Simulation summary

When neutral Wᵢ in WNbSSe₃ (P3m1) (vs. pure elements, 24 atoms/cell) is calculated with PET-OMat-S (machine-learned potential) (remark: doubtful: it includes the strain energy of another functional's geometry), the defect formation energy is 2.4 eV.

When neutral Sbᵢ in gallium antimonide (Sb-rich limit, 32-atom supercell) is calculated with r²SCAN+D3(BJ) (remark: doubtful: it includes the strain energy of another functional's geometry), the defect formation energy is 3.3 eV.

When a neutral Y vacancy in rock-salt YS (Fm-3m) (32-atom cell, Y-rich) is calculated with DFT (LDA) (remark: doubtful: it includes the strain energy of another functional's geometry), the defect formation energy is 1.9 eV.

We ran PET-OMat-S (machine-learned potential) on neutral Nᵢ in Co₄GeSi₃ (R3) (vs. pure elements, 32 atoms/cell) and found that its defect formation energy is 2.3 eV.

We ran DFT-PBEsol on neutral Va_{Al} in InAlGa₂O₆ (R3) (vs. pure elements, 40 atoms/cell) and found that its defect formation energy is 12.7 eV.

We ran vdW-DF-C09 on neutral Va_{Al} in fluorite-type CuAl₂ (Al-rich limit, 24-atom supercell) (remark: doubtful: it includes the strain energy of another functional's geometry) and found that its defect formation energy is 2.2 eV.

We ran RPBE on neutral Va_{Mo} in a sheet of molybdenum disulphide (Mo-rich limit, 36-atom supercell) (remark: doubtful: it includes the strain energy of another functional's geometry) and found that its defect formation energy is 7.0 eV.

When neutral Va_{Cd} in Cd₂SSe (P4̄m2) (vs. pure elements, 32 atoms/cell) is calculated with PET-OMat-S (machine-learned potential), the defect formation energy is 3.5 eV.

We ran PET-OMAD-S (machine-learned potential) on neutral Va_{Si} (site 3 of 9) in GeSi₃ (Pm) (Si-rich limit, 24-atom supercell) and found that its defect formation energy is 2.8 eV.

We ran DFT-r2SCAN on neutral Va_{Al} (site 2 of 7) in Os₄Al₁₃ (P1̄) (Os-rich limit, 34-atom supercell) and found that its defect formation energy is 0.6 eV.

When neutral Te_{Sb} (site 2 of 4) in Sb₄Se₃Te₃ (P1) (vs. pure elements, 30 atoms/cell) is calculated with rSCAN (remark: doubtful: it includes the strain energy of another functional's geometry), the defect formation energy is 1.2 eV.

We ran MACE-MPA-0 (machine-learned potential) on neutral Nb_{Mo} in MoNb (Cmmm) (in-plane strain: -1.5% biaxial, plane: (100), cell size: 32 atoms, μ_Nb at the Nb-rich limit) and found that its defect formation energy is 0.1 eV.

When neutral Va_{O} in rutile tin dioxide (P4₂/mnm) (Sn-rich limit, 24-atom supercell) is calculated with PBEsol+D3(BJ) (remark: doubtful: it includes the strain energy of another functional's geometry), the defect formation energy is 1.4 eV.

When a neutral N vacancy (next to 1 Ge and 2 Si) in GeSi5N8 (I-4) (28-atom cell, from the pure elements) is calculated with PET-OMat-S (machine-learned potential), the defect formation energy is 3.6 eV.

When a neutral Li interstitial in Nb2AsP (Cc) (32-atom cell, from the pure elements) is calculated with DFT-r2SCAN, the defect formation energy is 0.9 eV.

When neutral Va_{Si} (3-fold site) in Ba₃Si₄ (P4₂/mnm) (Ba-rich limit, 28-atom supercell) is calculated with PET-MAD-S 1.6 (machine-learned potential), the defect formation energy is 0.1 eV.

We ran DFT-r2SCAN on neutral Va_{In} in a sheet of InSbSe₃ (vs. pure elements, 35 atoms/cell) and found that its defect formation energy is 4.0 eV.

When neutral Geᵢ in GeSi₂N₄ (Pm) (vs. pure elements, 42 atoms/cell) is calculated with revPBE+D3(BJ) (remark: doubtful: it includes the strain energy of another functional's geometry), the defect formation energy is 4.6 eV.

When neutral Va_{Te} in MoWS₃Te (P3m1) (vs. pure elements, 24 atoms/cell) is calculated with SevenNet-0+D3(BJ) (machine-learned potential), the defect formation energy is 1.5 eV.

When neutral Va_{Ta} in Ta₂AsP (P6̄m2) (vs. pure elements, 36 atoms/cell) is calculated with r²SCAN+SOC (remark: doubtful: it includes the strain energy of another functional's geometry), the defect formation energy is 4.2 eV.

When neutral Va_{Li} in GaLiSiO₄ (C2/m) (vs. pure elements, 28 atoms/cell) is calculated with DFT-r2SCAN, the defect formation energy is 5.6 eV.

When neutral Seᵢ in stannite SnHgCu₂Se₄ (I4̄2m) (vs. pure elements, 32 atoms/cell) is calculated with PW91 (remark: doubtful: it includes the strain energy of another functional's geometry), the defect formation energy is 2.3 eV.

When neutral Zn_{Mg} in ZnMgO₂ (R3̄m) (-1.6% biaxial strain in the (0001) plane (cubic {111}), 28-atom supercell, referenced to the pure elements) is calculated with DFT-PBE, the defect formation energy is 2.9 eV.

We ran DFT-r2SCAN on neutral Va_{Se} (next to 3 Ge and 3 Sb) in a sheet of Ge₂Sb₂Se₅ (vs. pure elements, 36 atoms/cell) and found that its defect formation energy is 2.0 eV.

When neutral Va_{C} (next to 3 Si and 1 Sn) in SnSiC₂ (P3m1) (vs. pure elements, 36 atoms/cell) is calculated with DFT-PBEsol, the defect formation energy is 2.7 eV.

When neutral Nb_{Ta} in NbTaC₂ (R3̄m) (vs. pure elements, 28 atoms/cell) is calculated with PET-OMAD-S (machine-learned potential), the defect formation energy is 0.1 eV.

When a neutral Nb vacancy in Li2TaNbO6 (R3) (40-atom cell, from the pure elements) is calculated with DFT-r2SCAN (remark: doubtful: it includes the strain energy of another functional's geometry), the defect formation energy is 17.2 eV.

We ran DFT-r2SCAN on neutral Va_{As} (site 1 of 2) in Sn₄As₃ (R3̄m) (Sn-rich limit, 28-atom supercell) and found that its defect formation energy is 1.3 eV.

When neutral Va_{W} in WNbS₂Te₂ (P6̄m2) (vs. pure elements, 24 atoms/cell) is calculated with rev-vdW-DF2 (remark: doubtful: it includes the strain energy of another functional's geometry), the defect formation energy is 1.4 eV.

When neutral Va_{O} in octalithium plumbate (R3̄) (vs. pure elements, 30 atoms/cell) is calculated with vdW-DF-cx, the defect formation energy is 3.6 eV.

We ran MACE-MPA-0 (machine-learned potential) on neutral Va_{O} (6-fold site) in HfCa₆O₈ (Fm3̄m) (vs. pure elements, 30 atoms/cell) and found that its defect formation energy is 7.4 eV.

We ran DFT-r2SCAN on neutral Va_{Ti} (3-fold site) in Al₂Ta₃Ti₃C₄ (P3̄m1) (vs. pure elements, 48 atoms/cell) (remark: doubtful) and found that its defect formation energy is 5.2 eV.